{"formula": "CoW2B2", "sg": "P4/mbm", "xc": "r²SCAN", "formation energy [eV atom⁻¹]": -0.32}
{"formula": "Ni2TeS2", "sg": "P-3", "xc": "r²SCAN+rVV10", "volumetric mass density [g cm⁻³]": 5.95, "E_hull (compound itself excluded from the hull) [meV per atom]": 41, "cohesive energy (E_coh) [eV atom⁻¹]": 4.08, "total density of states (TDOS) at E_F [per eV per atom]": 0.44}
{"formula": "CoSrN", "sg": "P4_2/mmc", "xc": "r²SCAN", "magnetization M [μ_B/atom]": 0.00}
{"formula": "PdFe6", "sg": "Cmmm", "xc": "r²SCAN", "calculated band gap [eV]": 0.00}
{"formula": "Sc2TlK3S6", "sg": "C2/m", "xc": "HSE", "V/N [Å³ per atom]": 23.9}
{"formula": "Bi4Tc3O12", "sg": "Aea2", "xc": "HSE", "calculated E_g^dir [eV]": 2.55, "volumetric mass density [g cm⁻³]": 8.65, "E_hull (compound itself excluded from the hull) [meV per atom]": 45}
{"formula": "Au3LaC3", "sg": "Cm", "xc": "r²SCAN", "magnetization M [μ_B/atom]": 0.00}
{"formula": "BeCo2Si", "sg": "Fm-3m", "xc": "r²SCAN", "magnetization M [μ_B/atom]": 0.00}
{"formula": "Nb5CrO6", "sg": "P4/mmm", "xc": "r²SCAN", "volumetric mass density [g cm⁻³]": 6.97, "E_hull (compound itself excluded from the hull) [meV per atom]": 51, "cohesive energy (E_coh) [eV atom⁻¹]": 6.53, "total density of states (TDOS) at E_F [per eV per atom]": 0.34}
{"formula": "AgCaTe2", "sg": "P1", "xc": "r²SCAN", "formation energy [eV atom⁻¹]": -0.98}
{"formula": "WIrAu2Se6", "sg": "P3", "xc": "r²SCAN+rVV10", "volumetric mass density [g cm⁻³]": 9.02, "E_hull (compound itself excluded from the hull) [meV per atom]": 126, "cohesive energy (E_coh) [eV atom⁻¹]": 4.22, "total density of states (TDOS) at E_F [per eV per atom]": 0.38}
{"formula": "TiBiSiO5", "sg": "C2/c", "xc": "r²SCAN+U+rVV10", "V/N [Å³ per atom]": 12.1}